DFT-PBEsol gives the (1 1 0) Cr1 Rh1 Ti2 surface (P4/mmm, #123) (4.2 Å thin film) a surface energy of 2.5 J m⁻². r2SCAN+SOC gives the (1 1 0) Ge2 Y1 Zn2 surface (Cmcm, #63) (7.8 Å thin film) a surface energy of 1.1 J m⁻². DFT-PBEsol gives the (0 1 0) Si4 Ti1 Zr1 surface (P-1, #2) (15.1 Å thin film) a surface energy of 1.8 J m⁻². SevenNet-l3i5 (machine-learned potential) gives the (1 0 0) Ag1 In1 Ti1 surface (C2/m, #12) (14.3 Å thin film) a surface energy of 1.2 J m⁻². r2SCAN+rVV10 predicts that the (0 1 0) Al2 Ca3 Si2 surface (Immm, #71) (11.1 Å thin film) has a surface energy of 1.1 J m⁻². SevenNet-l3i5 (machine-learned potential) gives the (0 1 0) In1 Rh2 Y2 surface (Immm, #71) (11.6 Å thin film) a surface energy of 1.3 J m⁻². DFT-r2SCAN gives the (010) surface of Sn5GeSe6 (C2/m) (12.5 Å film) a surface energy of 0.1 J m⁻². DFT-PBEsol predicts that the (010) surface of Zr3Zn4In2 (C2/m) (4.4 Å film) has a surface energy of 1.4 J m⁻². PBEsol+U gives the (10-10) Ag2 Cr1 O2 surface (P-3m1, #164) (10.1 Å thin film) (remark: doubtful: it includes the strain energy of another functional's geometry) a surface energy of 1.1 J m⁻². SCAN+rVV10 gives the (100) surface of Rh3Sn (I4/mmm) (7.9 Å film) (remark: doubtful: it includes the strain energy of another functional's geometry) a surface energy of 2.1 J m⁻². DFT (LDA) predicts that the (1 0 1) Au2 In1 surface (I4/mcm, #140) (6.8 Å thin film) (remark: doubtful: it includes the strain energy of another functional's geometry) has a surface energy of 1.0 J m⁻². DFT-PBEsol predicts that the (100) surface of Sr3BiS4 (I4/mmm) (9.0 Å film) has a surface energy of 0.4 J m⁻². DFT-r2SCAN predicts that the (001) surface of PdPtAs4 (P21/c) (9.0 Å film) has a surface energy of 1.1 J m⁻². DFT-r2SCAN predicts that the (110) surface of Y5Pd4Ga (P4/mmm) (4.9 Å film) has a surface energy of 1.1 J m⁻². DFT-PBEsol predicts that the (10-10) B6 Sc1 V2 surface (P6/mmm, #191) (13.6 Å thin film) has a surface energy of 4.3 J m⁻². PET-OMat-S (machine-learned potential) gives the (0 1 0) Si3 Ti2 V1 surface (Amm2, #38) (5.6 Å thin film) a surface energy of 2.0 J m⁻². DFT-r2SCAN gives the (1 0 1) Pd2 Ru1 Sc3 surface (P4/mmm, #123) (9.2 Å thin film) a surface energy of 1.9 J m⁻². MACE-MPA-0 (machine-learned potential) predicts that the (010) surface of U2SbAsSe2 (P21/m) (4.0 Å film) has a surface energy of 0.6 J m⁻². DFT-PBEsol predicts that the (1 1 0) Al1 Pt5 surface (P4/mmm, #123) (9.8 Å thin film) has a surface energy of 2.0 J m⁻². N12 gives the (10-11) μ-Ta6Co7 surface (12.3 Å thin film) (remark: doubtful: it includes the strain energy of another functional's geometry) a surface energy of 3.3 J m⁻². DFT-PBEsol gives the (0 0 1) As1 Rh2 Sb1 surface (P21/c, #14) (5.8 Å thin film) a surface energy of 1.7 J m⁻². DFT-HSE06 predicts that the (0 0 1) Ni1 Pt8 surface (I4/mmm, #139) (7.7 Å thin film) (remark: doubtful: it includes the strain energy of another functional's geometry) has a surface energy of 1.9 J m⁻². DFT-HSE06 gives the (1 0 0) Sn2 Te5 surface (C2/m, #12) (11.7 Å thin film) a surface energy of 0.1 J m⁻². DFT-HSE06 predicts that the (1 1 0) Cu1 Pt5 surface (P4/mmm, #123) (5.8 Å thin film) (remark: doubtful: it includes the strain energy of another functional's geometry) has a surface energy of 2.0 J m⁻².